Compound; Case; Theory; Remark; Result
Ru at the coincidence interface of Cu(111) with N-terminated wurtzite AlN(000-1); one solute atom per 0.72 nm², matched at 13:9 surface cells, rotated by 13.9°, AlN strained by -2.2% and -2.2%; r2SCAN; "this method missed its lab check; an idealized interface, with no sites tried inside the AlN; the fracture surfaces are metastable; a lower, rearranged form isn't counted; the conductor would break within itself first; includes a transfer of charge that parted faces wouldn't have"; "solute-induced change in the work of separation per solute atom in the Rice-Wang model, solute on the AlN side after fracture (negative = embrittling) -0.63 eV; change in work of separation per unit area, solute on the AlN fracture surface -0.14 J/m²"
interstitial H at the (101)[010] symmetric tilt grain boundary in θ-CuAl2; one solute atom per 0.92 nm²; r2SCAN; "not checked against measurements; a lower structure of the clean boundary exists"; "solute-induced change in the work of separation per solute atom in the Rice-Wang model, solute staying where cleavage leaves it (negative = embrittling) -0.11 eV; ΔW_sep per unit area, no solute redistribution after cleavage -0.02 J/m²; bulk-to-free-surface segregation energy of an interstitial solute in CuAl2, solute left as cleaved (negative ⇒ segregation favoured) -0.25 eV"
Ta solute atom at the Σ3 (111) symmetric tilt grain boundary about [1-10] in fcc Cu; one solute per 0.66 nm² of boundary area; PBEsol; only its sign in r2SCAN was checked against measurements; ΔW_sep per solute atom (Rice-Wang), solute at the most stable site of either fracture surface, negative for embrittlement -0.03 eV
Al-site Ti at the [001] symmetric tilt Σ5 (210) boundary in the L1₂ intermetallic Al3Sc; one solute per 1.12 nm² of boundary area; r2SCAN; not checked against measurements; "ΔW_sep per solute atom (Rice-Wang), solute at the most stable site of either fracture surface, negative for embrittlement 0.29 eV; segregation-induced change in ideal work of fracture per unit area, solute at its most stable site on either fracture surface 0.04 J/m²; free-surface segregation energy ΔE_seg^FS in Al3Sc, relative to the solute on a substitutional bulk site, for the most stable site on either fracture surface (negative = segregation favored) -0.22 eV"